Calculated properties

With hybrid DFT (HSE06), we obtain for a neutral Ga-on-Al antisite (site 2 of 3) in Ba2GaAl4Si3 (space group P-4m2) (30-atom cell, from the pure elements) (remark: doubtful: it includes the strain energy of another functional's geometry) a formation energy E<sub>f</sub> of -0.12 eV. With hybrid DFT (HSE06), we obtain for the neutral S<sub>i</sub> defect in monoclinic ordered PtS<sub>1.25</sub>Te<sub>0.75</sub> (space group Pm, no. 6) (24-atom supercell, referenced to the pure elements) (remark: doubtful: it includes the strain energy of another functional's geometry) a formation energy E<sub>f</sub> of 1.38 eV. Calculations on the neutral Zn<sub>i</sub> defect in orthorhombic ordered ZnS<sub>0.75</sub>Te<sub>0.25</sub> (space group Amm2, no. 38) (32-atom supercell, referenced to the pure elements) with PET-OMat-S (machine-learned potential) yield a formation energy E<sub>f</sub> of 2.28 eV. Calculations on the neutral v<sub>Pb</sub> defect in monoclinic CaRuPb<sub>2</sub>O<sub>6</sub> (space group P2<sub>1</sub>/c, no. 14) (40-atom supercell, referenced to the pure elements) with DFT (r2SCAN) (remark: doubtful: it includes the strain energy of another functional's geometry) yield a formation energy E<sub>f</sub> of 3.10 eV. Calculations on the neutral v<sub>C</sub> defect (site 3 of 3) in monoclinic Ti<sub>6</sub>C<sub>5</sub>F (space group C2/m, no. 12) (36-atom supercell, referenced to the pure elements) with BEEF-vdW (remark: doubtful: it includes the strain energy of another functional's geometry) yield a formation energy E<sub>f</sub> of 1.68 eV. With DFT (r2SCAN), we obtain for the neutral v<sub>Sc</sub> defect in tetragonal Sc<sub>2</sub>ZrIr<sub>9</sub> (space group P4/mmm, no. 123) (24-atom supercell, referenced to the pure elements) a formation energy E<sub>f</sub> of 4.98 eV. Calculations on a neutral La vacancy in LaPtGe2 (space group P21/m) (32-atom cell, from the pure elements) with MACE-MPA-0 (machine-learned potential) yield a formation energy E<sub>f</sub> of 4.05 eV. With MS-B86bl, we obtain for the neutral v<sub>Mg</sub> defect (14-fold site) in monoclinic Mg<sub>6</sub>Ag<sub>5</sub>Sn (space group C2/m, no. 12) (24-atom supercell, referenced to the pure elements) (remark: doubtful: it includes the strain energy of another functional's geometry) a formation energy E<sub>f</sub> of 1.28 eV. Calculations on a neutral P vacancy (site 3 of 4) in Ga5Al3N4P4 (space group Pm) (32-atom cell, from the pure elements) with DFT (r2SCAN) yield a formation energy E<sub>f</sub> of 2.32 eV. With DFT (r2SCAN), we obtain for a neutral Pt-on-Ta antisite (site 1 of 2) in TaPt (space group Pmma) (24-atom cell, Ta-rich) a formation energy E<sub>f</sub> of 1.88 eV. With r²SCAN+SOC, we obtain for the neutral Va<sub>V</sub> defect in orthorhombic HfV<sub>2</sub>P (space group Cmcm, no. 63) (24-atom supercell, referenced to the pure elements) (remark: doubtful: it includes the strain energy of another functional's geometry) a formation energy E<sub>f</sub> of 2.98 eV. Calculations on the neutral v<sub>Nb</sub> defect (14-fold site) in tetragonal Nb<sub>4</sub>Ru<sub>5</sub>Zn (space group P4/mmm, no. 123) (40-atom supercell, referenced to the pure elements) with r²SCAN+D3(BJ)-ATM (remark: doubtful) yield a formation energy E<sub>f</sub> of 2.26 eV. Calculations on the neutral v<sub>Ru</sub> defect (8-fold site) in tetragonal Ru<sub>3</sub>CoAl<sub>4</sub> (space group P4/mmm, no. 123) (32-atom supercell, referenced to the pure elements) with DFT (r2SCAN) yield a formation energy E<sub>f</sub> of 1.45 eV. With MACE-MPA-0 (machine-learned potential), we obtain for the neutral v<sub>Au</sub> defect (site 2 of 3) in monoclinic Au<sub>5</sub>In (space group P2/m, no. 10) (36-atom host supercell, Au-rich regime) a formation energy E<sub>f</sub> of 0.27 eV. Calculations on the neutral Cu<sub>i</sub> defect in rhombohedral Ge<sub>2</sub>Si<sub>5</sub>C<sub>5</sub>Sn<sub>2</sub> (space group R3m, no. 160) (42-atom supercell, referenced to the pure elements) with r²SCAN+SOC (remark: doubtful: it includes the strain energy of another functional's geometry) yield a formation energy E<sub>f</sub> of 1.93 eV. With DFT (r2SCAN), we obtain for the neutral v<sub>O</sub> defect (site 2 of 2) in double perovskite Pb<sub>2</sub>CoTeO<sub>6</sub> (space group C2/m, no. 12) (30-atom supercell, referenced to the pure elements) a formation energy E<sub>f</sub> of 2.37 eV. Calculations on a neutral Ti-on-V antisite in TiV4Mo3 (space group P4/mmm) (32-atom cell, from the pure elements) with DFT (LDA) (remark: doubtful: it includes the strain energy of another functional's geometry) yield a formation energy E<sub>f</sub> of -0.05 eV. Calculations on the neutral v<sub>Ta</sub> defect in trigonal Hf<sub>2</sub>TaS<sub>2</sub>Se<sub>4</sub> (space group P3m1, no. 156) (36-atom supercell, referenced to the pure elements) with rev-vdW-DF2 (remark: doubtful: it includes the strain energy of another functional's geometry) yield a formation energy E<sub>f</sub> of 3.01 eV. Calculations on the neutral v<sub>Sc</sub> defect (site 2 of 3) in triclinic Sc<sub>5</sub>SiTe<sub>5</sub> (space group P-1, no. 2) (33-atom supercell, referenced to the pure elements) with DFT (r2SCAN) yield a formation energy E<sub>f</sub> of 3.18 eV. With hybrid DFT (HSE06), we obtain for the neutral v<sub>Cd</sub> defect (site 1 of 3) in trigonal Cd<sub>5</sub>ZnSe<sub>5</sub>Te (space group P3, no. 143) (36-atom supercell, referenced to the pure elements) (remark: doubtful: it includes the strain energy of another functional's geometry) a formation energy E<sub>f</sub> of 4.07 eV. Calculations on the neutral v<sub>W</sub> defect (site 3 of 3) in trigonal TaW<sub>3</sub>Se<sub>7</sub>Te (space group P3m1, no. 156) (48-atom supercell, referenced to the pure elements) with OFR2 (remark: doubtful: it includes the strain energy of another functional's geometry) yield a formation energy E<sub>f</sub> of 4.73 eV. With r²SCAN+SOC, we obtain for the neutral N<sub>i</sub> defect in tetragonal IrAlO<sub>4</sub> (space group I4<sub>1</sub>md, no. 109) (48-atom supercell, referenced to the pure elements) (remark: doubtful: it includes the strain energy of another functional's geometry) a formation energy E<sub>f</sub> of 5.07 eV. With DFT (r2SCAN), we obtain for the neutral v<sub>Pd</sub> defect in orthorhombic ZrRhPdAu (space group Pmmm, no. 47) (32-atom supercell, referenced to the pure elements) a formation energy E<sub>f</sub> of 2.08 eV. With DFT (PBEsol), we obtain for the neutral Au<sub>Zr</sub> defect in monoclinic MgZrAu<sub>6</sub> (space group C2/m, no. 12) (32-atom supercell, referenced to the pure elements) a formation energy E<sub>f</sub> of 2.29 eV.